Simulation summary

tetragonal BaTiO3(100) covered by MgMoN2(10-12) | r2SCAN+rVV10 | work of separation: 1.67 J/m² | shortest distance across: 1.93 Å | interface dipole: 0.25 eV